DFT results

Calculations on PbSiCSn in P3m1 with rev-vdW-DF2 yield a volume of 21.0 Å³/atom.
Calculations on Ga4Te2SeS in P3m1 with SevenNet-l3i5+D3(BJ) (machine-learned potential) yield a Hill shear modulus of 9.78 GPa, a Hill-averaged Young's modulus of 26.18 GPa, an elastic constant C11 of 59.14 GPa, an elastic constant C12 of 30.78 GPa, an elastic constant C13 of 15.62 GPa and an elastic constant C33 of 27.10 GPa.
Calculations on W3TaO8 in P2/m with PET-OMAD-S (machine-learned potential) (remark: without LO-TO splitting) yield a top zone-centre optical mode of 730 cm-1.
Calculations on PbGeCSi in P3m1 with PET-OMAD-S (machine-learned potential) yield an E_f of 0.67 eV per atom.
With DFT (r2SCAN), we obtain for In6P5As in C222 (+2.4% biaxial strain in the (001) plane) an electron band mass of 0.05 m_0.
With PET-OMAD-S (machine-learned potential), we obtain for InFeNP in Pmm2 (-1.5% biaxial strain in the (001) plane) a volume of 15.0 Å³/atom.
Calculations on ScTaO4 in Cmc21 with DFT-PBE (remark: doubtful) yield a mh* (harmonic average over directions) of 1.488 m_0.
With DFT-PBEsol, we obtain for reidite (ZrSiO4) in I41/a a lowest ω_opt(Γ) (< 0 if imaginary) of 198.5 cm-1, an average ε∞ of 4.591, a long-wavelength index of refraction (isotropic average) of 2.143 and a signed birefringence (nε − nω) of -0.013. In experiments on ZrSiO4 (phase not stated), the electronic permittivity is 3.8 (refractive index squared). In experiments on ZrSiO4 (zircon, I41/amd), the refractive index is 1.92 (at 589 nm, 298 K) and the size of the birefringence is 0.055 (at 589 nm).
With DFT (r2SCAN), we obtain for ThC in Fm-3m (on the lattice of ThN) an incompressibility of 190 GPa. When unstrained ThC (Fm-3m) is measured, the bulk modulus is 125 GPa.
With GFN1-xTB (tight binding), we obtain for Pb6CdZnSe8 in P2/m (-3% biaxial strain in the (001) plane) a strain energy Es of 11.26 meV/atom and an average of the two in-plane principal stresses (tension taken as positive) of -2.474 GPa.
With DFT-PBEsol, we obtain for InGaPSb in Cm (-1.6% uniaxial strain along [001]) a volume of 26.6 Å³/atom.
Calculations on Zr3Ta3Al2C4 in P3m1 with MACE-MPA-0 (machine-learned potential) yield a volume of 14.4 Å³/atom.